DFT results

When MoCl5 adsorbed on a full inhibitor layer of aniline (bound by aniline + OH* → C6H6N* + H2O; 3.8 per nm²), less one molecule per cell, on disordered RuO2/Ru(0001) with 3.8 OH nm⁻², a stand-in for ruthenium's native oxide (supercell area 1.57 nm², p_gas = 10 Pa) is calculated with transition-state theory on optB88-vdW//r2SCAN+rVV10 (remark: not checked against measurements; its electronic state is in doubt; one patch of a glass that a learned potential made; with estimated vibrations), the lg θeq for molecular adsorption at 400 °C, with no reactions considered is -4.1.